Calculated properties

Compound & Case & Functional & Remark & Transition-state energy referenced to the vapor-phase reactant [eV] \\
\hline
reaction Ru(PhEt)(chd)* → Ru(cyclo[CH2CHCHCHCHCH])(PhEt)* + H* on Ru(10-15) precovered with 5.9 NH per nm² & 1.69 nm² cell, PhEt: ethylbenzene, chd: 1,3-cyclohexadiene & optB88-vdW//rev-vdW-DF2 & the same calculation in rev-vdW-DF2 missed its lab check on clean surfaces' barriers; the barrier may be far too high, as the path may not begin at the reactant's lowest pose; the layer rearranges into a higher form than its reference, and a lower one may exist; the search may have missed a lower arrangement of the layer; the barrier may be too low, as DFT didn't follow the whole path & -2.12 \\